{"formula": "the gas-phase dissociative ionization e⁻ + SnH3F → SnH3⁺ + F + 2 e⁻", "xc": "ωB97M-V//ωB97X-D3(BJ)", "remark": "not checked against measurements", "thermochemical threshold Eth(0 K) [eV]": 12.57}
{"formula": "Br-loss channel forming SiHBr2⁻ in DEA to gaseous SiHBr3", "xc": "CCSD(T)//ωB97X-D3(BJ)", "remark": "not checked against measurements", "thermochemical threshold Eth(0 K) [eV]": 1.28}
{"formula": "gas-phase dissociative ionization e⁻ + nHexNH2 → CH3CH2CH2CH2CH2CHNH2⁺ + H + 2 e⁻", "case": "parent molecule: hexylamine", "xc": "B2GP-PLYP-D3(BJ)//ωB97X-D3(BJ)", "remark": "this method's mean absolute error is over its lab check's limit", "thermochemical threshold Eth(0 K) [eV]": 9.26}
{"formula": "gas-phase dissociative electron attachment e⁻ + SiMe2(NH2)2 → SiMe(NH2)2⁻ + CH3", "xc": "r2SCAN-D4//ωB97X-D3(BJ)", "remark": "not checked against measurements", "thermochemical threshold Eth(0 K) [eV]": 3.06}
{"formula": "gas-phase dissociative electron attachment e⁻ + SnMe2Cl2 → SnMeCl2⁻ + CH3", "xc": "B2GP-PLYP-D3(BJ)//ωB97X-D3(BJ)", "remark": "not checked against measurements", "thermochemical threshold Eth(0 K) [eV]": -0.29}
{"formula": "gas-phase dissociative electron attachment e⁻ + InMe3(NH3) → InMe2(NH3) + CH3⁻", "xc": "PBE0-D3(BJ)//ωB97X-D3(BJ)", "remark": "not checked against measurements", "thermochemical threshold Eth(0 K) [eV]": 2.79}
{"formula": "gas-phase dissociative attachment (e + RuBr2(CO)2 → CO + RuBr2(CO)⁻)", "xc": "CCSD(T)//ωB97X-D3(BJ)", "remark": "not checked against measurements", "thermochemical threshold Eth(0 K) [eV]": -1.67}
{"formula": "the gas-phase ion-pair formation e⁻ + C2F2 → C2F⁺ + F⁻ + e⁻", "case": "parent molecule: difluoroacetylene", "xc": "PBE0-D3(BJ)//ωB97X-D3(BJ)", "remark": "not checked against measurements", "thermochemical threshold Eth(0 K) [eV]": 13.22}
{"formula": "gas-phase dissociative ionization e⁻ + InH(NMe2) → InH⁺ + NMe2 + 2 e⁻", "xc": "ωB97M-V//ωB97X-D3(BJ)", "remark": "not checked against measurements", "thermochemical threshold Eth(0 K) [eV]": 9.07}
{"formula": "gas-phase dissociative ionization e⁻ + BCl2(NEtMe) → BCl(NEtMe)⁺ + Cl + 2 e⁻", "xc": "PBE0-D3(BJ)//ωB97X-D3(BJ)", "remark": "not checked against measurements", "thermochemical threshold Eth(0 K) [eV]": 11.40}
{"formula": "reaction RuOCl2(g) + e⁻ → RuCl2⁺(g) + O⁻(g) + e⁻", "xc": "r2SCAN-D4//ωB97X-D3(BJ)", "remark": "not checked against measurements; a ground state's spin is unsure", "thermochemical threshold Eth(0 K) [eV]": 12.54}
{"formula": "the gas-phase dissociative ionization e⁻ + Ru(allyl)(CO) → Ru(allyl)⁺ + CO + 2 e⁻", "xc": "r2SCAN-D4//ωB97X-D3(BJ)", "remark": "not checked against measurements", "thermochemical threshold Eth(0 K) [eV]": 9.07}
{"formula": "gas-phase dissociative ionization e⁻ + SnH(OMe) → Sn(OMe)⁺ + H + 2 e⁻", "xc": "r2SCAN-D4//ωB97X-D3(BJ)", "remark": "not checked against measurements", "thermochemical threshold Eth(0 K) [eV]": 9.09}
{"formula": "gas-phase ion-pair formation e⁻ + GeMe3(Me-amd) → GeMe3⁺ + Me-amd⁻ + e⁻", "case": "Me-amd: N,N'-dimethylacetamidinato", "xc": "B2GP-PLYP-D3(BJ)//ωB97X-D3(BJ)", "remark": "not checked against measurements", "thermochemical threshold Eth(0 K) [eV]": 8.03}
{"formula": "reaction AlFBr2(g) + e⁻ → AlBr2⁺(g) + F⁻(g) + e⁻", "xc": "PBE0-D3(BJ)//ωB97X-D3(BJ)", "remark": "not checked against measurements", "thermochemical threshold Eth(0 K) [eV]": 10.68}
{"formula": "gas-phase ion-pair formation e⁻ + PN → P⁻ + N⁺ + e⁻", "case": "parent molecule: phosphorus mononitride", "xc": "r2SCAN-D4//ωB97X-D3(BJ)", "remark": "not checked against measurements", "thermochemical threshold Eth(0 K) [eV]": 19.92}
{"formula": "dissociative attachment process e + ZrF3(OH) → F⁻ + ZrF2(OH) in the gas phase", "xc": "PBE0-D3(BJ)//ωB97X-D3(BJ)", "remark": "not checked against measurements", "thermochemical threshold Eth(0 K) [eV]": 3.35}
{"formula": "Cl⁻ + Be channel in DEA to gaseous BeCl", "xc": "B2GP-PLYP-D3(BJ)//ωB97X-D3(BJ)", "remark": "not checked against measurements", "thermochemical threshold Eth(0 K) [eV]": 0.49}
{"formula": "gas-phase ion-pair formation e⁻ + MoO2Cl2(NMe3) → MoOCl2(NMe3)⁺ + O⁻ + e⁻", "xc": "PBE0-D3(BJ)//ωB97X-D3(BJ)", "remark": "not checked against measurements", "thermochemical threshold Eth(0 K) [eV]": 11.00}
{"formula": "the gas-phase ion-pair formation e⁻ + SnCp(OH) → SnCp⁺ + OH⁻ + e⁻", "xc": "r2SCAN-D4//ωB97X-D3(BJ)", "remark": "not checked against measurements", "thermochemical threshold Eth(0 K) [eV]": 7.57}
{"formula": "reaction CH2FCl(g) + e⁻ → CHFCl⁺(g) + H(g) + 2e⁻", "xc": "r2SCAN-D4//ωB97X-D3(BJ)", "thermochemical threshold Eth(0 K) [eV]": 12.47}
{"formula": "the gas-phase dissociative ionization e⁻ + BCl2(OMe) → BCl2⁺ + OCH3 + 2 e⁻", "xc": "ωB97M-V//ωB97X-D3(BJ)", "remark": "not checked against measurements", "thermochemical threshold Eth(0 K) [eV]": 13.06}
{"formula": "dissociative attachment process e + SiCl3Br → Cl⁻ + SiCl2Br in the gas phase", "xc": "CCSD(T)//ωB97X-D3(BJ)", "remark": "not checked against measurements", "thermochemical threshold Eth(0 K) [eV]": 1.10}
{"formula": "gas-phase dissociative ionization e⁻ + MoCpMe2 → MoMe2⁺ + Cp + 2 e⁻", "xc": "B2GP-PLYP-D3(BJ)//ωB97X-D3(BJ)", "remark": "not checked against measurements; a ground state's spin is unsure", "thermochemical threshold Eth(0 K) [eV]": 10.83}